compound & symmetry & case & functional & defect formation energy [eV] \\
\hline
CdCu2GeSeS3 & Cm, no. 8 & neutral Cd monovacancy (VCd), Cd-rich & r2SCAN & 1.83 \\
BiB3O6 & Pca21 & neutral O vacancy, site 4a at 0.21 0.31 0.54, O-rich & r2SCAN & 5.18 \\
ordered AgAlSe0.5S1.5 & C2, no. 5 & neutral Se monovacancy (VSe), Se-rich & r2SCAN & 2.92 \\
Zn4P6N12S & I-43m & neutral P vacancy, P-rich & r2SCAN & 8.60 \\